Computed values

- Mg₃Zn₄O₇ (Imm2, #44), +1.5% shear strain between [010] and [100]: rigid-ion Morse (force field) energy difference ΔE with respect to the unstrained lattice 0.111 meV atom⁻¹, shearing stress 0.200 GPa